Calculated properties

compound; symmetry; system; functional; remark; result
HfO2; Pca21; Al on Hf's site next to Sc on Hf's site, charge -1, spin 1/2, about C1 symmetry, nucleus: Sc with 7 O at 2.04 to 2.57 Å, part of the defect, 2.57 Å from the atom with the most spin; r2SCAN on HSE06 geometries; "not checked against measurements; this charge is never the stable one; the electron may be partly the host's own"; scandium-45 quadrupole coupling constant (QCC) -19.5 MHz
wurtzite AlN; P63mc; Li on Al's site next to Sc on Al's site, charge +1, spin 3/2, about Cs symmetry, nucleus: Sc with 4 N at 2.03 to 2.08 Å, part of the defect, 3.02 Å from the atom with the most spin; DD-PBE0 on HSE06 geometries; not checked against measurements; scandium-45 quadrupole coupling constant (QCC) -10.7 MHz
rocksalt MgO; -; Sc substitutional on Mg next to a Sc substitutional on Mg, charge 0, spin 1, about D2h symmetry, nucleus: Sc with 6 O at 2.17 to 2.25 Å, part of the defect and with the most spin, mean of 2 alike; HSE06; "not checked against measurements; the sign means little, as η is near 1"; "scandium-45 quadrupole coupling constant (QCC) 4.87 MHz; η_EFG 0.96"
HfZrO4; Pc; F on O's site next to Sc on Hf's site, polar orthorhombic phase, Hf and Zr in alternate (001) planes, charge -1, spin 1/2, on the O site with 2 Hf and 1 Zr at a mean 2.11 Å, about C1 symmetry, nucleus: Sc with 6 O at 2.11 to 2.34 Å and 1 F at 2.13 Å, part of the defect, 3.97 Å from the atom with the most spin; PBEsol on HSE06 geometries; not checked against measurements; scandium-45 quadrupole coupling constant (QCC) 12.5 MHz